Simulation summary

GGA-PBE run on TiV (space group Pm-3m) (remark: doubtful) finished: calculated density = 5.393 g/cm3, average nearest-neighbor distance = 2.704 Å, unit-cell edge length a = 3.122 Å, shortest interatomic distance involving V = 2.704 Å